Calculated properties

Hartree-Fock gives monoclinic Cs2Rb2Ag2PAs (Pm, No. 6) (remark: doubtful: it includes the strain energy of another functional's geometry) a mixing energy relative to Cs4Ag2PAs and Rb4Ag2PAs in the Amm2 structure of 1.223 meV/atom.